Computed values

- ordered Na0.8Li0.2I (No. 71): PBEsol formation energy from the elements -1.40 eV atom⁻¹